At the PET-OMat-S (machine-learned potential) level, the (10-10) surface of Y2ZrRh3 (space group P-3m1) (8.2 Å film) shows a surface formation energy of 1.2 J/m2. At the optB86b-vdW level, the (010) surface of Y6CSe3S2 (space group C2/m) (11.6 Å film) (remark: doubtful: it includes the strain energy of another functional's geometry) shows a surface formation energy of 1.1 J/m2. At the SevenNet-l3i5 (machine-learned potential) level, high-pressure UO₃(100) surface (10.4 Å thick film) shows a surface formation energy of 0.6 J/m2. According to r2SCAN+D3(BJ), LaLu₂AlO₆(010) surface (space group Pmn2₁, No. 31) (11.1 Å thick film) has a surface formation energy of 1.0 J/m2. According to DFT-r2SCAN, TiAl(0001) surface (space group R3̄m, No. 166) (9.1 Å thick film) has a surface formation energy of 0.7 J/m2. According to DFT-HSE06, Ga₂AlP₂Sb(100) surface (space group Imm2, No. 44) (8.0 Å thick film) has a surface formation energy of 0.7 J/m2. At the BEEF-vdW level, Ge₄C(110) surface (space group C2/m, No. 12) (7.2 Å thick film) (remark: doubtful: it includes the strain energy of another functional's geometry) shows a surface formation energy of 0.8 J/m2. At the DFT-PBEsol level, InTeS(110) surface (space group Cmcm, No. 63) (11.3 Å thick film) shows a surface formation energy of 0.5 J/m2. According to vdW-DF3-opt1, TiNb₂(001) surface (space group Cmcm, No. 63) (11.9 Å thick film) (remark: doubtful: it includes the strain energy of another functional's geometry) has a surface formation energy of 2.1 J/m2. At the r2SCAN+SOC level, Sn₃Sb₂As(100) surface (space group I4/mmm, No. 139) (8.5 Å thick film) (remark: doubtful: it includes the strain energy of another functional's geometry) shows a surface formation energy of 0.4 J/m2. At the MACE-MPA-0 (machine-learned potential) level, Sn₅Te₆(110) surface (space group C2/m, No. 12) (6.2 Å thick film) shows a surface formation energy of 0.1 J/m2. According to DFT-HSE06, NaPdTl₂F₆(100) surface (space group I4/mmm, No. 139) (8.9 Å thick film) (remark: doubtful: it includes the strain energy of another functional's geometry) has a surface formation energy of 0.3 J/m2. According to DFT-PBEsol, CdHg₂S₃(100) surface (space group I4̄m2, No. 119) (4.1 Å thick film) has a surface formation energy of 0.2 J/m2. According to DFT-HSE06, the (001) surface of TiW2 (space group I4/mmm) (19.0 Å film) (remark: doubtful: it includes the strain energy of another functional's geometry) has a surface formation energy of 4.7 J/m2. According to LDA (VWN), Ba₂BiI(112̄0) surface (space group R3̄m, No. 166) (12.6 Å thick film) (remark: doubtful: it includes the strain energy of another functional's geometry) has a surface formation energy of 0.5 J/m2. At the MACE-MPA-0 (machine-learned potential) level, Co₄Pt₅Zn(110) surface (space group P4/mmm, No. 123) (7.6 Å thick film) shows a surface formation energy of 1.9 J/m2. According to DFT-r2SCAN, the (100) surface of CuAsSe (space group Pnma) (5.8 Å film) has a surface formation energy of 0.4 J/m2. According to r2SCAN+SOC, the (010) surface of KTlCdSnTe4 (space group I222) (4.2 Å film) has a surface formation energy of 0.2 J/m2. At the DFT-r2SCAN level, Ag₇Al(100) surface (space group I4/mmm, No. 139) (8.1 Å thick film) shows a surface formation energy of 1.0 J/m2. At the EAM (force field) level, the (0001) surface of D024 ZrPt3 (space group P63/mmc) (6.9 Å film) shows a surface formation energy of 1.8 J/m2. According to DFT-r2SCAN, tetragonal NaBH₄(001) surface (space group P4₂/nmc, No. 137) (11.6 Å thick film) has a surface formation energy of 0.2 J/m2. At the DFT-PBEsol level, NbW₆Mo₅(001) surface (space group Immm, No. 71) (6.7 Å thick film) shows a surface formation energy of 3.5 J/m2. At the DFT-r2SCAN level, PtAu₄(101) surface (space group I4/m, No. 87) (3.4 Å thick film) shows a surface formation energy of 1.2 J/m2. According to rMS-RPBEl, the (001) surface of LuVO3 (space group Pnma) (10.3 Å film) (remark: doubtful: it includes the strain energy of another functional's geometry) has a surface formation energy of 1.4 J/m2.